Compound	Symmetry	Theory	AFQMC cohesive energy [eV atom⁻¹]	Relative correlation contribution to the cohesive energy [%]	measured
chalcopyrite BeCN2	-	AFQMC on cohesion (with the RPA's size correction)	5.68	38	-
cristobalite-like GeSe2	I-42d	AFQMC on cohesion (with the RPA's size correction)	3.39	52	GeSe2 (phase not stated): cohesive energy = 3.14 eV per atom (heats of formation)
B3 beryllium telluride	-	AFQMC on cohesion (with the RPA's size correction)	3.50	34	cohesive energy = 3.43 eV per atom (heats of formation)
RbKO	F-43m	AFQMC on cohesion (with the RPA's size correction)	2.59	60	-
hexagonal LiBeSb	P63mc	AFQMC on cohesion (with the RPA's size correction)	3.04	44	-
tetragonal barium tellurate (BaTeO4)	I41/a	AFQMC on cohesion (with the RPA's size correction)	4.47	50	-
cryolite-type trisodium hexahydroaluminate	-	AFQMC on cohesion (with the RPA's size correction)	2.37	28	-
CsAgO	Cmcm	AFQMC on cohesion (with the RPA's size correction)	2.92	62	-